First-principles data

Within r2SCAN, Cu4KSe3 (P4/mmm) is found to have a density of electronic states g(E) within roughly 0.4 eV on either side of the Fermi level of 0.474 states/eV per atom.